InNbO4 (space group P2/c, #13), point defect Cu_In, with 25% copper
functional: mBJ
computed largest gap near EF: 2.309 eV
computed energy gap between occupied and unoccupied states: 1.544 eV

RbCN5O2 (space group P1), Ba substituting for Rb, 1 in 4
functional: r²SCAN+D3(BJ)-ATM
remark: doubtful: it includes the strain energy of another functional's geometry
substitution energy E_sub: -2.39 eV

Hf2ZrNi (space group P4/mmm)
functional: HSE06
computed energy gap: 0.00 eV

CuSbSnS4 (space group Imma), Pb substituting for Sb, 1 in 4
functional: PBEsol
mean density of states in a window of roughly ±0.4 eV centred on EF: 0.282 states/eV per atom

Ga3NP2(1 0 0) surface (space group I-4m2, #119), 7.3 Å slab
functional: PBEsol+D3
EA: 4.44 eV

SrIrRh2Ga4(10-10) surface (space group R-3m, #166), 6.1 Å slab
functional: r²SCAN+SOC
computed energy gap: 0.00 eV

Hf2Fe3Sn(10-10) surface (space group P63/mmc, #194), 4.4 Å slab
functional: r2SCAN
mean density of states in a window of roughly ±0.2 eV centred on EF: 0.760 states/eV per atom
spin polarisation of the electronic states near the Fermi level: -35.16 %
largest single-site spin moment (m_max): 2.603 Bohr magnetons

zircon-type ScVO4 (space group I41/amd, #141)
functional: PBEsol
hole eff. mass (directional harmonic avg.): 3.671 m0
isotropic shear modulus μ (Hill approximation): 45.69 GPa
Young's modulus (Voigt–Reuss–Hill average): 125.2 GPa
elastic stiffness constant C11: 269.7 GPa
elastic stiffness constant C12: 86.53 GPa
elastic stiffness constant C13: 109.3 GPa

Pt5S4Se3Te3 (space group P1, #1), point defect As_S (site 4 of 4), 1 in every 8 substituted
functional: r²SCAN+D3(BJ)
mean density of states in a window of roughly ±0.4 eV centred on EF: 0.209 states/eV per atom

Fe7Co(11-20) surface (space group P-6m2, #187), 3.6 Å slab
functional: HSE06
remark: doubtful: the cells may differ in a second way, such as a distortion that only some of them made, so their differences needn't come from the stated change
mean density of states in a window of roughly ±0.2 eV centred on EF: 0.268 states/eV per atom
spin polarisation of the electronic states near the Fermi level: 6.27 %
largest single-site spin moment (m_max): 3.319 Bohr magnetons

Ca2Ga2O5 (space group Ima2, #46), point defect P_O (6-fold site), 1 in every 20 substituted
functional: LDA
remark: doubtful
computed largest gap near EF: 0.692 eV

W(3 1 1) surface (space group Pm-3n, #223), 5.9 Å slab
functional: HSE06
work function Φ: 4.46 eV
expt.: W (Im-3m): work function 4.55 eV ((311) face, 300 K, thermionic electron beam method)